1. trigonal W$_{2}$TiMoS$_{8}$ (P3m1, #156): r2SCAN+D3(BJ) electronic DOS in a window of about ±0.4 eV centered on the Fermi energy 0.138 states/eV per atom
2. L12 VCo$_{3}$, Nb dopant on a Co site ($\mathrm{Nb_{Co}}$), 16.7% Nb: DFT-r2SCAN electronic DOS in a window of about ±0.4 eV centered on the Fermi energy 0.899 states/eV per atom